## B1 Cl4 La4 (space group #12)
r²SCAN+rVV10 results
n(Cl 3p) per atom summed over filled states: 5.3
chlorine 3p band centre (filled states only, Fermi level at zero): -6.27 eV

## C4 Co1 Sr2 (space group #2)
r²SCAN results
n(Co 3d) per atom summed over filled states: 7.8
centroid of the occupied Co 3d PDOS (E_VBM = 0): -1.58 eV
n(C 2p) per atom summed over filled states: 3.4
centroid of the occupied C 2p PDOS (E_VBM = 0): -4.30 eV

## beta-AgAlO2
r²SCAN results
n(Ag 4d) per atom summed over filled states: 9.9
centroid of the occupied Ag 4d PDOS (E_VBM = 0): -1.65 eV
n(Al 3p) per atom summed over filled states: 0.8
centroid of the occupied Al 3p PDOS (E_VBM = 0): -4.18 eV
n(O 2p) per atom summed over filled states: 5.2
centroid of the occupied O 2p PDOS (E_VBM = 0): -3.23 eV

## Ga5 Ni1 U1 (space group #123)
r²SCAN results
n(U 6d) per atom summed over filled states: 3.2
uranium 6d band centre (filled states only, Fermi level at zero): -3.47 eV
n(U 5f) per atom summed over filled states: 2.9
uranium 5f band centre (filled states only, Fermi level at zero): -0.89 eV
n(Ni 3d) per atom summed over filled states: 8.8
nickel 3d band centre (filled states only, Fermi level at zero): -2.55 eV

## Ca2 Ga1 O6 Pt1 (space group #14)
r²SCAN results
n(O 2p) per atom summed over filled states: 5.0
oxygen 2p band centre (filled states only, Fermi level at zero): -2.76 eV

## Ga1 Ni3 V2 (space group #65)
r²SCAN results
n(Ga 4p) per atom summed over filled states: 2.7
gallium 4p band centre (filled states only, Fermi level at zero): -3.88 eV

## Ag1 Ba2 Pt4 Sn3 (space group #115)
r²SCAN results
n(Ba 5p) per atom summed over filled states: 6.0
barium 5p band centre (filled states only, Fermi level at zero): -13.41 eV
n(Pt 5d) per atom summed over filled states: 9.2
platinum 5d band centre (filled states only, Fermi level at zero): -3.03 eV
n(Ag 4d) per atom summed over filled states: 9.9
silver 4d band centre (filled states only, Fermi level at zero): -4.53 eV

## Mn1 Ni1 O7 P2 (space group #5)
r²SCAN+U results
n(Ni 3d) per atom summed over filled states: 8.2
centroid of the occupied Ni 3d PDOS (E_VBM = 0): -3.11 eV
n(Mn 3d) per atom summed over filled states: 5.2
centroid of the occupied Mn 3d PDOS (E_VBM = 0): -2.13 eV
n(P 3p) per atom summed over filled states: 1.1
centroid of the occupied P 3p PDOS (E_VBM = 0): -6.64 eV

## Ga1 I1 (space group #139)
r²SCAN+rVV10 results
n(Ga 4s) per atom summed over filled states: 1.8
centroid of the occupied Ga 4s PDOS (E_VBM = 0): -4.20 eV
n(Ga 4p) per atom summed over filled states: 1.2
n(I 5p) per atom summed over filled states: 5.1
centroid of the occupied I 5p PDOS (E_VBM = 0): -2.73 eV

## Li3 O4 Rh1 (space group #12)
r²SCAN results
n(Rh 4d) per atom summed over filled states: 6.7
centroid of the occupied Rh 4d PDOS (E_VBM = 0): -3.93 eV
n(O 2p) per atom summed over filled states: 5.0
centroid of the occupied O 2p PDOS (E_VBM = 0): -2.75 eV

## O9 Sr3 Ti2 Zr1 (space group #12)
r²SCAN results
n(Zr 4d) per atom summed over filled states: 1.8
centroid of the occupied Zr 4d PDOS (E_VBM = 0): -3.09 eV
n(Ti 3d) per atom summed over filled states: 2.0
centroid of the occupied Ti 3d PDOS (E_VBM = 0): -3.07 eV
n(O 2p) per atom summed over filled states: 5.1
centroid of the occupied O 2p PDOS (E_VBM = 0): -1.99 eV

## Ce4N2S3 (space group C2/m)
r²SCAN results
n(S 3p) per atom summed over filled states: 4.7
sulfur 3p band centre (filled states only, Fermi level at zero): -3.94 eV